DFT results

r²SCAN, of the electrons alone, at long wavelengths gives ThVN3 [Ima2] a refractive index of 3.730 and a birefringence of 0.551.
r²SCAN, of the electrons alone, at long wavelengths predicts that Pb2(BO3)F [P63/m] has a refractive index of 1.988 and a birefringence of 0.118.